DFT results

formula  system  functional  remark  stable charge across the gap of amorphous In3GaZn2O8 [e]
interstitial H near the interface of amorphous Al2O3 on amorphous In3GaZn2O8  3.2 Å into the amorphous Al2O3 from interface 1, bonded to 1 O at charge +1, bonded to 3 Al at charge -1  HISS  one site in one model; shallow levels aren't counted  1
O-deficient site (V_O) with added F close to the a-HfO2/a-In3GaZn2O8 interface  0.5 angstroms inside the In3GaZn2O8 (amorphous) from interface 2  hybrid DFT (HSE06)  one site in one model; shallow levels aren't counted  1